First-principles data

The V_Zn^0 defect (site 1 of 2) in Zr4Zn3Al [P4/mmm, no. 123] (supercell of 32 atoms) was studied in HSE06, where its electronic DOS in a window of about ±0.4 eV centered on the Fermi energy equals 0.578 states/eV per atom.

Within HSE06, Zn substituting for Cd (site 1 of 3) in Cd6S5Se [P-4m2] (1 in 12) (remark: doubtful: it includes the strain energy of another functional's geometry) is found to have a ΔE_sub of -0.29 eV.

Within r²SCAN, a two-dimensional (2D) nanosheet of Bi2STeI2 (remark: doubtful) is found to have a CBM depth below vacuum of 4.66 eV.

Within HSE06, Fe6In2B [P-62m, no. 189] is found to have a calculated band-gap energy of 0.00 eV.

W substituting for Hf (13-fold site) in Hf5Te4 [I4/m] (1 in 15) was studied in r²SCAN, where its ΔE_sub equals 2.09 eV.

Within r²SCAN, the Te_Se defect (3-fold site) in Sb5Se8 [F-43m, no. 216] (1 of 32 replaced) (remark: doubtful: the cells may differ in a second way, such as a distortion that only some of them made, so their differences needn't come from the stated change) is found to have a lattice constant a of 11.85 Å and a ΔV_atom/V_atom of 0.449 %.

Within MN12-SX, the Se_Cr^0 defect in CrAsSe [Pca21, no. 29] (supercell of 24 atoms) is found to have a calculated maximum gap around the Fermi energy of 0.816 eV, a calculated energy gap between occupied and unoccupied states of 0.000 eV, a cell spin magnetic moment of 20 μ_B and a highest spin magnetic moment among all atomic sites of 3.343 μ_B.

The Ge_Pt^0 defect (next to 3 Ge, 5 Pt and 2 Si) in Pt6Ge3Si [C2/m, no. 12] (supercell of 30 atoms) was studied in PBEsol, where its electronic DOS in a window of about ±0.4 eV centered on the Fermi energy equals 0.340 states/eV per atom.

Within PBEsol, Ta4Al2CN [P-3m1] is found to have an electronic DOS in a window of about ±0.4 eV centered on the Fermi energy of 0.310 states/eV per atom.

Sr substituting for Y (15-fold site) in Y5As3 [P63/mcm] (1 in 20) was studied in HSE06, where its electronic DOS in a window of about ±0.4 eV centered on the Fermi energy equals 0.573 states/eV per atom.

Within PET-OMat-S (machine-learned potential), BaZrP2 [C2/m, no. 12] is found to have a Voigt–Reuss–Hill shear modulus of 43.61 GPa, a polycrystalline Young's modulus (Hill) of 108.9 GPa, a Voigt-Reuss-Hill Poisson ratio ν_VRH of 0.248, an isotropic aggregate VP of 5.205 km/s, a polycrystalline shear wave velocity of 3.013 km/s and a θD from elastic constants of 340.1 K.

Within mTASK, I substituting for Se (3-fold site) in Ga5P3Se3 [Pm] (1 in 9) is found to have a calculated maximum gap around the Fermi energy of 1.774 eV and a calculated energy gap between occupied and unoccupied states of 0.000 eV.

PbCdSe2 [P63mc, no. 186] was studied in r²SCAN, where its volume per atom equals 30.6 Å³ per atom.

Within HISS, a (010)-oriented Au2Al surface [Cmc21, no. 36] (thickness t = 8.9 Å) is found to have an E_vac − EF of 4.71 eV.

Within vdW-DF3-opt2, a (110)-oriented AuCu surface [I41/amd, no. 141] (thickness t = 12.0 Å) is found to have an electronic DOS in a window of about ±0.2 eV centered on the Fermi energy of 0.283 states/eV per atom.

The (10-10) surface of Zr3RhPd2Al3 [P-62m] (18.5 Å film) was studied in BEEF-vdW, where its E_vac − EF equals 3.90 eV.

Within r²SCAN, Pb6Sn2Se2AsTe5 [Cm, no. 8] (dopants close together) (remark: doubtful: the cell, or its vacuum, may be too small for this result) is found to have a pair interaction energy (negative = attractive) of -0.069 eV.

A neutral Si vacancy in SrRh2SiGe [I4mm] (25-atom cell) was studied in r²SCAN, where its average outward displacement of the defect's nearest neighbors equals 0.054 Å and its largest displacement of a host atom equals 0.115 Å.

Cd3HgO4 [Pmn21, no. 31] was studied in PBEsol, where its volume per atom equals 16.4 Å³ per atom.

The Mo_In defect in h-yttrium indium oxide (1 of 6 replaced) was studied in LDA+U, where its cell spin magnetic moment equals 1.001 μ_B and its highest spin magnetic moment among all atomic sites equals 0.813 μ_B.

a (010)-oriented CN surface [Pnnm, no. 58] (thickness t = 7.9 Å) was studied in HSEsol, where its calculated band-gap energy equals 0.00 eV.

Sc2Pd3Au4 [C2/m, no. 12] was studied in PBEsol, where its electronic DOS in a window of about ±0.4 eV centered on the Fermi energy equals 0.464 states/eV per atom.

Within PBEsol, a (110)-cut slab of SrTiF6 (strontium hexafluorotitanate) (~9 Å thick, indexed on the ordered crystal's axes, outermost F replaced by Cl) is found to have a CBM depth below vacuum of 5.17 eV.

The In_Si defect (next to 4 Ir and 1 Si) in La2Ir3RhSi4 [C222, no. 21] (1 of 12 replaced) was studied in LDA (remark: doubtful: it includes the strain energy of another functional's geometry), where its ΔE_sub equals 1.93 eV.

Within PBEsol, a (101)-oriented Hf5Ru4Co surface [P4/mmm, no. 123] (thickness t = 6.3 Å) is found to have an E_vac − EF of 3.75 eV.

Within r2SCAN+SOC, Cs4BeP2 [R-3m] is found to have a mh* (harmonic average over directions) of 1.295 m_0.

The Te_Cu defect (site 2 of 2) in Cu3PSe4 (copper selenophosphate) [Pmn21, no. 31] (1 of 12 replaced) was studied in LDA, where its calculated energy gap between occupied and unoccupied states equals 0.000 eV.

The Hg_Ag defect in AgTl2AsSe4 [P1, no. 1] (1 of 4 replaced) was studied in MS0 (remark: doubtful: it includes the strain energy of another functional's geometry), where its ΔE_sub equals 0.79 eV.

a (11-20)-oriented NbPtGe surface [P-6m2, no. 187] (thickness t = 6.5 Å) was studied in HSE06, where its electronic DOS in a window of about ±0.2 eV centered on the Fermi energy equals 0.592 states/eV per atom.

A neutral Ag vacancy in Ag2Sn3Se8 [C2/m] (26-atom cell) was studied in PBEsol, where its average outward displacement of the defect's nearest neighbors equals -0.058 Å and its largest displacement of a host atom equals 0.949 Å.

The (001) surface of YBiO4 [P2/c] (5.4 Å film) was studied in mTASK, where its CBM depth below vacuum equals 4.58 eV.

InAl4As2Sb3 [Cm] was studied in vdW-DF3-opt1 (remark: doubtful: it includes the strain energy of another functional's geometry), where its formation enthalpy equals -0.28 eV per atom.